{"compound": "(211) RuY2 surface", "space_group": "I4/mcm", "method": "r2SCAN meta-GGA", "specific surface energy [J/m2]": 0.93}
{"compound": "(10-13) SiAs4Te7 surface", "space_group": "P-3m1", "method": "r2SCAN+rVV10", "specific surface energy [J/m2]": 0.33}
{"compound": "Ga2GeTe", "space_group": "I-42d", "system": "(211) surface", "method": "r2SCAN meta-GGA", "specific surface energy [J/m2]": 0.64}
{"compound": "(210) Ta3Ge surface", "space_group": "I-4", "method": "r2SCAN meta-GGA", "specific surface energy [J/m2]": 2.47}
{"compound": "(100) Fe4CaB4 surface", "space_group": "P42/n", "method": "r2SCAN meta-GGA", "specific surface energy [J/m2]": 2.00}
{"compound": "(111) η-carbide Co3Mo3C surface", "method": "r2SCAN meta-GGA", "specific surface energy [J/m2]": 2.50}
{"compound": "(10-11) Fe2LaH6 surface", "space_group": "P6/mmm", "method": "r2SCAN meta-GGA", "specific surface energy [J/m2]": 0.86}
{"compound": "(1-10) C14H12N4S2F2 surface", "space_group": "P-1", "method": "r2SCAN+rVV10", "specific surface energy [J/m2]": 0.16}
{"compound": "(331) Zn3CdS4 surface", "space_group": "P-43m", "method": "r2SCAN meta-GGA", "remark": "may be polar", "specific surface energy [J/m2]": 0.68}
{"compound": "NaBH4", "space_group": "Pnma", "system": "(210) surface", "method": "r2SCAN meta-GGA", "specific surface energy [J/m2]": 0.15}
{"compound": "(210) Zr5Te4 surface", "space_group": "I4/m", "method": "r2SCAN meta-GGA", "specific surface energy [J/m2]": 0.63}
{"compound": "(10-10) Ir3Zr5 surface", "space_group": "P63/mcm", "method": "r2SCAN meta-GGA", "specific surface energy [J/m2]": 1.92}
{"compound": "Y3Cu", "space_group": "Pnma", "system": "(120) surface", "method": "r2SCAN meta-GGA", "specific surface energy [J/m2]": 1.15}
{"compound": "(010) Zn3Ni2Y4 surface", "space_group": "Cmmm", "system": "spin polarisation off", "method": "r2SCAN meta-GGA", "specific surface energy [J/m2]": 1.26}
{"compound": "(100) Fe4NaB4 surface", "space_group": "P42/n", "method": "r2SCAN meta-GGA", "specific surface energy [J/m2]": 1.63}
{"compound": "(10-14) TaFeMn2O6 surface", "space_group": "R3", "method": "r2SCAN+U", "specific surface energy [J/m2]": 1.16}
{"compound": "(112) Mn2YGeC surface", "space_group": "Cmcm", "method": "r2SCAN meta-GGA", "specific surface energy [J/m2]": 1.36}
{"compound": "(103) chalcopyrite SnCdP2 surface", "method": "r2SCAN+rVV10", "specific surface energy [J/m2]": 0.84}
{"compound": "(001) anti-K2NiF4-type Ba4Sb2O surface", "method": "r2SCAN+rVV10", "specific surface energy [J/m2]": 0.42}
{"compound": "(031) In4Nd3Li2 surface", "space_group": "Amm2", "method": "r2SCAN meta-GGA", "specific surface energy [J/m2]": 0.99}
{"compound": "(11-20) GaSiO3 surface", "space_group": "P-31m", "method": "r2SCAN+rVV10", "specific surface energy [J/m2]": 1.44}
{"compound": "(112) Pd6CoFe surface", "space_group": "P4/mmm", "method": "r2SCAN meta-GGA", "specific surface energy [J/m2]": 1.54}
{"compound": "NbRhSn", "space_group": "F-43m", "system": "(110) surface", "method": "r2SCAN meta-GGA", "specific surface energy [J/m2]": 2.09}
{"compound": "LaNiGe3", "space_group": "Cmmm", "system": "(511) surface, no spin", "method": "r2SCAN meta-GGA", "specific surface energy [J/m2]": 1.17}
{"compound": "RbBi2", "space_group": "Fd-3m", "system": "(111) surface", "method": "r2SCAN meta-GGA", "specific surface energy [J/m2]": 0.25}
{"compound": "(10-11) NaK2Cl3 surface", "space_group": "P-3m1", "method": "r2SCAN meta-GGA", "specific surface energy [J/m2]": 0.26}
{"compound": "(110) MoZn3N4 surface", "space_group": "Pmn21", "method": "r2SCAN meta-GGA", "specific surface energy [J/m2]": 1.03}
{"compound": "(100) Fe11ReY surface", "space_group": "Imm2", "method": "r2SCAN meta-GGA", "specific surface energy [J/m2]": 2.21}
{"compound": "(116) Ba2TeF2 surface", "space_group": "I4/mmm", "method": "r2SCAN meta-GGA", "specific surface energy [J/m2]": 0.51}
{"compound": "(11-1) SnKS3 surface", "space_group": "P-1", "method": "r2SCAN+rVV10", "specific surface energy [J/m2]": 0.35}
{"compound": "(312) IrZr2 surface", "space_group": "I4/mcm", "method": "r2SCAN meta-GGA", "specific surface energy [J/m2]": 1.94}
{"compound": "(10-10) Sn3Pr5 surface", "space_group": "P63/mcm", "method": "r2SCAN meta-GGA", "specific surface energy [J/m2]": 0.93}